DFT results

compound & case & method & remark & result \\
\hline
the transition state for diffusion of O into the Al/Ir-terminated IrAl(110) surface & 2.0 O atoms/nm², between its most stable site on the surface and that up to 2.15 Å deep & rev-vdW-DF2 & - & wavenumber ν̃ of the lower of two localised O modes across the path in a static lattice 203 cm-1; frequency ν of the stiffer of the two O vibrations perpendicular to the diffusion path, host held fixed 611 cm-1 \\
amorphous-phase InGaZnO₄ & O atom (bonded to 2 In and 2 Zn; to 2 In and 1 Zn without the defect; 2.45 Å from the defect) at an O vacancy holding two H (charge 0; as one H on metal and a hydroxyl; the missing O was bonded to 3 In; nearest metals In at 2.0 Å, In at 2.1 Å, In at 2.3 Å, Zn at 3.0 Å and Zn at 3.2 Å) & r²SCAN & not checked against measurements; a learned potential made the glass; it may ionize in a larger cell; includes a lasting rearrangement of the glass; with the core hole its sign may differ & O 1s BE shift (initial state only) vs. mean O BE of the defect-free film -0.35 eV; O 1s binding energy shift in the initial-state approximation, relative to the same atom without the defect 0.60 eV \\
p(2×2)-O/Ir(111) (0.25 ML, fcc hollow) & C atom (in C3H9Si; bonded to 3 H and Si; one of 3 alike) of reacted SiHMe3 (split into C3H9Si (on O) and H (on O)), areal coverage of 0.98 per square nanometer & r²SCAN on r²SCAN+rVV10 geometries & other products may be lower & ground-state Bader charge of C -0.76 e; Bader charge of C with the core hole (hole charge included) -1.44 e; adsorbate Bader electron gain in the core-hole state (overstates charge transfer) 0.24; range of initial-state C 1s core-level shifts among like atoms (max − min) 0.19 eV \\
a free-standing (011) film of 8 cation layers cut from polar orthorhombic (Pca21) HfO2 & polar axis c, at +3% biaxial strain, bare, faces named by its polarization as cut & HSE06 on r²SCAN+rVV10 geometries & not checked against measurements; the film left that phase as it relaxed, and what it became depends on the search & surface excess energy per unit area, averaged over both sides and referenced to the equally strained crystal 1.323 J m⁻²; ΔE vs. unstrained bulk m-phase (P21/c) 539.3 meV per cation; E_vac(P+ face) − E_vac(P− face) 0.00 eV \\